Calculated properties

crystal; space group; functional; remark; average electron effective mass [mₑ]
Al₄As₃P; P4̄m2; MN15-L; -; 0.31
Br₂NaRb; P4/nmm; r2SCAN; -; 0.39
BiRbSe₂; R3̄m; LDA (VWN); -; 0.16
HfO₃Zn; R3̄; TASK; -; 1.72
CaH₄NaRb; I4mm; BLYP; -; 0.97
RaMgAsH; P3m1; PBEsol; doubtful; 0.28
AlBGa₂N₄; P4̄2m; r2SCAN; -; 0.29
S₂SeTe₃Zn₆; P1; EV93; -; 0.16
LiIO3; Pmn21; PBEsol; -; 0.64
Ag₃HfNaS₄; P4̄3m; MVS; -; 0.39
LaY2Tl3S3TeSe2; Cm; PBEsol; doubtful; 0.73
Ge₂SSe₂Te; Cm; rev-vdW-DF2; doubtful: the gap is so narrow that the bands may be inverted; 0.43